Simulation summary

Calculations on a neutral vacant Fe site (Va_Fe) in TiVFeCo (space group F-43m) (supercell size: 32 atoms, reference: pure elements) with PET-OMat-S (machine-learned potential) yield an energy of formation of 1.3 eV.